{"formula": "Mg₆AuZn₅", "sg": "P2/m", "xc": "r2SCAN", "calculated band gap with spin-orbit coupling [eV]": 0.00}
{"formula": "Y₄BiAs₃", "sg": "P6₃/mmc", "xc": "HSE06", "calculated band gap [eV]": 0.0}
{"formula": "MgIn₅S₈", "sg": "F4̄3m", "xc": "r2SCAN", "interband ε2 (3 eV)": 0.86, "interband ε2 (5 eV)": 8.0}
{"formula": "ordered Rb₀.₅Na₀.₅PuBr₄", "sg": "P2/m", "xc": "r2SCAN+rVV10", "formation energy [eV/atom]": -1.9}